Computed values

PBE run on GaSe, nanosheet finished: mean in-plane stiffness (2D Young's modulus) = 66.24 N/m
r2SCAN run on SiSe2, nanosheet finished: mean in-plane stiffness (2D Young's modulus) = 97.56 N/m